First-principles data

| formula | symmetry | case | method | remark | result |
|---|---|---|---|---|---|
| bare (0001)-oriented Ru | - | band of the rock of CH2 bonded to C and three Ru (one mode per cell) at the reacting site before the step Et* + H* → C2H6 (earlier: C2H6 dissociates at a bond to H), in-plane cell area of 1.0 nm² | rev-vdW-DF2 | such values missed their lab check in r2SCAN+rVV10 | harmonic wavenumber 598 cm-1 |
| diffusion of the Co vacancy in bulk B20 CoSi | - | - | rev-vdW-DF2 | the same calculation in r2SCAN missed its lab check; the saddle's electronic state is unsure | migration barrier 3.07 eV |
| clean amorphous InGaZnO4 surface | - | surface Ga atom (bonded to H and 3 O; 1.9 Å below the adsorbate-free surface's top heavy atom) beside reacted trisilylamine (split into H8NSi3 (on O and Zn) and H (on Ga)), adsorbed at a surface density of 0.86 × 10¹⁴ per cm² | HSE06 ΔSCF on r2SCAN+rVV10 geometries | its lab check passed, but had no case like this; one small patch, and a learned potential made the glass; its calibration, in a metal, may not carry over; other products may be lower | core-level Ga 2p3/2 binding energy (from the vacuum level of the adsorbate-free surface, calibrated to one measured line) 1123.05 eV |
| amorphous In-Ga-Zn oxide (In:Ga:Zn = 2:1:3) | - | Ga atom (with a share of the trapped electrons; neighbours O at 1.85, 1.93 and 1.98 Å; nearest metal Ga at 2.41 Å; 4.66 Å from the defect) at interstitial H (charge -1; as a hydroxyl; nearest metals Ga at 2.4 Å, Zn at 2.5 Å, Zn at 2.5 Å, In at 2.5 Å and Zn at 2.6 Å) | LAK ΔSCF on r2SCAN geometries | not checked against measurements; a learned potential made the glass; it may ionize in a larger cell; metals trap two of the electrons, and in HSE06 such forms are almost never as stable as charge +1; includes a lasting rearrangement of the glass; without the cell's charged background, about 0.2 eV higher per unit of positive charge | core-level Ga 2p binding-energy shift (relative to its element's mean in the defect-free film) -0.79 eV |
| monoclinic HfO2 | P21/c | Hg on Hf's site, net spin 1 μB at charge -3 and 0 μB at charge -4, in a metastable form at charge -3 | r2SCAN | one charge is never the lowest (negative U); it has rearranged away from the named sites; the host also self-traps holes; such values missed their lab check | emission width at 0 K (hole capture at charge -4) 0.44 eV |
| clean Si(001)-(2×1) | - | reaction Si2H6(g) → Si2H5* + H* (dissociative adsorption; Si2H5 goes to the C atom and H to the Si atom) at the two atoms of one dimer (bare Si and bare C), A = 2.36 nm² per surface cell | RPBE//r2SCAN+rVV10 | not checked against measurements | adsorption energy before reaction (negative if bound) 0.21 eV; reaction energy (from the separated reactants to the product) -1.41 eV |
| gaseous AlH(tBu)⁻ | - | singlet, anion of: (tert-butyl)hydridoaluminium | ωB97X-D3(BJ) | - | Al-H distance (center to ligand) 1.702 Å; Al-C distance (center to ligand) 2.078 Å; C-Al-H angle 95 degrees |
| amorphous mixed oxide of indium, gallium and zinc in the atomic proportions 3:1:2 | - | In atom (with a share of the trapped electrons; neighbours O at 2.10, 2.12, 2.29 and 2.55 Å; nearest metal In at 2.84 Å; 2.72 Å from the defect) at interstitial H (charge -1; as a hydroxyl; nearest metals Ga at 2.4 Å, In at 2.6 Å, Zn at 2.7 Å, In at 2.7 Å and In at 2.9 Å) | r2SCAN | not checked against measurements; a learned potential made the glass; metals trap two of the electrons, and in HSE06 such forms are almost never as stable as charge +1; includes a lasting rearrangement of the glass; without the cell's charged background, about 0.2 eV higher per unit of positive charge; with the core hole its sign may differ | initial-state In 1s binding-energy shift (relative to its element's mean in the defect-free film) 0.46 eV; initial-state In 1s binding-energy shift (relative to the same atom without the defect) 0.92 eV |
| layer of atomic O on the Si-terminated CoSi2(111) surface | - | 10.1 at./nm² of O | r2SCAN+rVV10 on rescaled rev-vdW-DF2 geometries | the same calculation in rev-vdW-DF2 missed its lab check on pure metals; the thin clean slab is slightly more stable with its upper planes slid; the layer reconstructs the surface, and other reconstructions may be lower; metastable, as a structure with a displaced host atom lies lower | mean adsorption energy per O atom (O taken from gaseous H2O minus H2, negative if exothermic) -0.75 eV |
| zinc-blende SiGe | F-43m | Zn_i, ordered alloy, lowest-energy configuration for each charge state | DD-r2SCAN | not checked against measurements | relaxation volume (charge +1, Fermi level at the valence band top) 13.2 Å³; relaxation volume (charge +1, Fermi level at the conduction band bottom) 10.6 Å³; slope of the formation energy with tensile biaxial strain in the (001) plane (charge +1, Fermi level at the valence band top) -93 meV/%; slope of the formation energy with tensile strain under uniaxial stress along [110] (charge +1, Fermi level at the valence band top) -45 meV/% |
| α-quartz silicon(IV) oxide | P3221 | (Cu_i–B_Si) defect complex, charge +1, spin 1/2, about C1 symmetry, nucleus: Si with 4 O at 1.60 to 1.66 Å, 3.4 Å from the atom with the most spin | DD-PBE0 on HSE06 geometries | - | net spin on the atom (in its Voronoi cell) 0.002 electrons |
| reaction Mo(N(CH3)2)2* → Mo(CH3NCH2)(N(CH3)2)* + H* on Mo(321) | - | - | optB88-vdW//rev-vdW-DF2 | the same calculation in rev-vdW-DF2 missed its lab check | activation barrier from the adsorbed reactant 0.57 eV |
| gaseous CoH(chd) | - | name: (1,3-cyclohexadiene)hydridocobalt | binary-encounter-Bethe (BEB) theory on Hartree-Fock orbitals with an ωB97M-V threshold | not checked against measurements; Hartree-Fock's electronic state may differ from DFT's | peak total electron-impact ionization cross section 16.5 Å²; electron energy at the peak of the ionization cross section 80 eV |
| P42/nmc tetragonal Hf0.5Zr0.5O2, Sr on 9.38% of cation sites, compensating O vacancies on 4.69% of O sites | - | zero pressure, one Zr15Hf14Sr3O61 SQS | PBEsol | not checked against measurements; the tetragonal cell is distorted, and is tetragonal only on average; nearer to cubic than to tetragonal | shortest edge of the pseudocubic cell 5.114 Å; middle edge of the pseudocubic cell 5.122 Å; longest edge of the pseudocubic cell 5.135 Å |
| diamond cubic Si | Fd-3m | S on Si's site next to a vacancy of Si, net spin 1 μB at charge +1 and 0 μB at charge 0 | r2SCAN | the spin is unsure | mass-weighted displacement ΔQ between the charge states (+1/0) 3.94 amu^½ Å; largest displacement of an atom between the charge states (+1/0) 0.40 Å |
| adsorbed N atom on the bare (111) surface of iridium | - | adsorbate surface density 0.98 × 10¹⁸ m⁻² | RPA@PBEsol//r2SCAN+rVV10 | - | adsorption energy (negative if bound) -4.65 eV |
| Co diffusion in the Σ9 symmetric tilt grain boundary of fcc Cu with (221) boundary plane and [1-10] tilt axis | - | - | r2SCAN | this method missed its lab check | energy of the substitutional Co above the most stable state of Co there 0.00 eV; energy of the pair of substitutional Co and a vacancy on Cu sites above the most stable state of Co there 0.65 eV; energy of the Co interstitial or interstitialcy above the most stable state of Co there 0.96 eV |
| amorphous mixed oxide of indium, gallium and zinc in the atomic proportions 4:1:1 | - | In atom (bonded to 5 O; 2.77 Å from the defect) at an O vacancy (charge +2; the missing O was bonded to 3 In and 1 Zn; nearest metals Zn at 2.1 Å, In at 2.4 Å, In at 2.7 Å, In at 2.8 Å and Ga at 3.2 Å) | r2SCAN | such values missed their lab check, which had only other elements; a learned potential made the glass; includes a lasting rearrangement of the glass | quadrupole coupling C_Q of ¹¹⁵In 246 MHz; field-gradient asymmetry η 0.32 |
| the gas-phase ligand exchange NiCp2 + AlCl3 → NiCpCl + AlCpCl2 | - | - | transition-state theory with Eckart tunneling on PBE0-D3(BJ)//ωB97X-D3(BJ) | not checked against measurements; in ωB97M-V at 300 °C it's limited by the products' separation, so only an upper bound; overstated, as the saddle lies below the reactants | log10 of the rate constant in cm³ molecule⁻¹ s⁻¹ (100 °C, high-pressure limit) -15.2; log10 of the rate constant in cm³ molecule⁻¹ s⁻¹ (200 °C, high-pressure limit) -13.7; log10 of the rate constant in cm³ molecule⁻¹ s⁻¹ (300 °C, high-pressure limit) -12.8; log10 of the rate constant in cm³ molecule⁻¹ s⁻¹ (400 °C, high-pressure limit) -12.5 |
| a-InGaZnO (In:Ga:Zn = 5:1:3) with one O atom replaced by N | - | at an O site with original Zn–O bonds of 1.90 and 2.10 Å and In–O bonds of 2.11 and 2.15 Å | r2SCAN | a learned potential made the glass; not checked against measurements, and a related check on crystals missed; a single hole may be bound too weakly; one site in one model | transition level below conduction band (+1/0) 0.53 eV; transition level below conduction band (0/-1) 0.39 eV; transition level above valence band (+1/0) 0.54 eV; transition level above valence band (0/-1) 0.68 eV |
| Ag(100) + 6.0 Br/nm² (adsorbed on the bare surface) | - | surface area of 1.33 nm² per cell | r2SCAN+rVV10 | - | mean Bader charge before the modification (surface Ag bonded to 2 Br of the added atoms) -0.02 e; mean Bader charge after the modification (surface Ag bonded to 2 Br of the added atoms) 0.20 e; mean length of the intact back bonds to Ag before the modification (surface Ag bonded to 2 Br of the added atoms) 2.870 Å; mean length of the intact back bonds to Ag after the modification (surface Ag bonded to 2 Br of the added atoms) 2.883 Å |
| reaction Ni(CO)4* → Ni(CO)3* + CO* on Al/Ni-terminated NiAl(110) precovered with 6.4 CO per nm² | - | in-plane cell area 0.94 nm² | rev-vdW-DF2 | this method missed its lab check on clean surfaces' barriers; any barrier to entering the layer is left out | energy of the transition state relative to the gas-phase reactant 0.05 eV |
| corundum (aluminum(III) oxide) | - | (V_O–Ga_Al) defect complex, charge state 0 | r2SCAN | - | Bader charge of O (mean over 2 atoms 3.1 Å from the defect's centre) -1.70 e; Bader charge of O (one atom 3.2 Å from the defect's centre) -1.65 e; Bader charge of Al (one atom 3.3 Å from the defect's centre) 2.53 e; Bader charge of O (one atom 3.4 Å from the defect's centre) -1.68 e; Bader charge of Al (one atom 4.6 Å from the defect's centre) 2.52 e |
| dual cation-doped m-ZrO2 (P21/c) with Gd on 6.25% and Ge on 3.12% of cation sites and charge-compensating vacancies on 1.56% of O sites | - | zero pressure, one Zr29Gd2GeO63 SQS | PBEsol | not checked against measurements | energy relative to the polar Pca21 phase -37.5 meV per formula unit |
| Cl solute atom at the [1-10]-axis Σ11 symmetric tilt CSL boundary on the (113) plane of fcc Rh | - | one impurity atom per 0.84 nm² | RPBE | only its sign in r2SCAN was checked against measurements | Rice-Wang change in the work of separation per solute atom (negative if embrittling) (solute at its most stable site on either fracture surface) -4.37 eV |
| amorphous mixed oxide of indium, gallium and zinc in the atomic proportions 2:1:2 | - | In atom (bonded to 6 O at 2.09 to 2.33 Å), quenched sample no. 2, free of defects | LAK on r2SCAN geometries | such values missed their lab check, which had only other elements; a learned potential made the glass | quadrupole coupling C_Q of ¹¹⁵In -199 MHz |
| amorphous indium-gallium oxide (2:1 In:Ga) | - | Ga atom (neighbours O at 1.82, 1.86 and 1.96 Å; nearest metal In at 2.84 Å; 2.68 Å from the defect) with the most spin in its sphere at an O vacancy holding one H (charge 0; as H on metal; the missing O was bonded to 2 In and 1 Ga; nearest metals In at 1.9 Å, In at 2.0 Å, Ga at 2.7 Å, In at 3.4 Å and In at 3.6 Å) | HSE06 on r2SCAN geometries | not checked against measurements; a learned potential made the glass; it may ionize in a larger cell; this method's Ga and In couplings were 30 to 70% too small in two measured radicals; the isotropic part lacks core polarization; this form is never the stable one in HSE06 | isotropic ⁶⁹Ga hyperfine coupling 2235 MHz; principal ⁶⁹Ga hyperfine value (smallest in size) 2156 MHz; principal ⁶⁹Ga hyperfine value (middle in size) 2157 MHz; principal ⁶⁹Ga hyperfine value (largest in size) 2393 MHz |
| BN | F-43m | intrinsic stacking fault on (111), with 10×10²⁰ free holes per cm³ | r2SCAN | - | expansion normal to the fault 0.038 Å |
| zinc-blende ZnTe | - | Sb_Zn | HSE06 | - | zero phonon line (hole capture at charge 0) 1.33 eV; relaxation energy (hole capture at charge 0) 0.44 eV; mean phonon energy (hole capture at charge 0) 10 meV; lower bound on the Huang Rhys factor (hole capture at charge 0) 44.3; classical barrier to nonradiative capture (hole capture at charge 0) 0.45 eV; emission peak if radiative (hole capture at charge 0) 0.89 eV |
| Al2O3/Al0.25Ga0.75N(0001) interface with a nearby nitrogen vacancy | - | 1.5 Å into the Al0.25Ga0.75N from interface 1, the Ga face, (0001), of Al0.25Ga0.75N against Al2O3, total charge +2, reaction: H in the N vacancy → the vacancy + H on a nearby anion | r2SCAN + harmonic transition-state theory | one path at one site in one model; only H's modes are counted; no tunnelling; not checked against measurements | kinetic isotope effect on the forward rate, hydrogen over deuterium (at 125 °C) 1.4; kinetic isotope effect on the forward rate, hydrogen over deuterium (at 400 °C) 1.4 |
| gaseous diethylzinc (ZnEt2) | - | C atom (bonded to 3 H and C; one of 2 alike), molecule in isolation | PBEsol ΔSCF on r2SCAN+rVV10 geometries | its lab check passed, but lacked some of these elements | core-level C 1s binding energy (from the vacuum level, calibrated to one measured line) 290.41 eV; core-level C 1s binding-energy shift (relative to C bonded to 4 H in gaseous CH4) -0.43 eV |
| a-Si3N4 with an areal density of 4.3 per nm² for NH2 and 4.3 per nm² for NH | - | reaction N-H* + butanal → N-(butanal·H)*, 1.16 nm² slab cell, gas phase at 10 Pa | transition-state theory on HSE06-D3(BJ)//r2SCAN+rVV10 | r2SCAN+rVV10 missed its lab check on sticking probabilities; includes a surface proton's move; its edge-sharing tetrahedra may be unusually reactive; one patch of a glass that a learned potential made; the product can fall back, so it assumes a further step that takes 1 s; the slab has a lower form; with estimated vibrations | log10 of the net rate per site in s⁻¹, ignoring competing reactions (150 °C) -12.5; log10 of the net rate per site in s⁻¹, ignoring competing reactions (250 °C) -12.9; log10 of the net rate per site in s⁻¹, ignoring competing reactions (350 °C) -13.2; log10 of the net rate per site in s⁻¹, ignoring competing reactions (450 °C) -13.3 |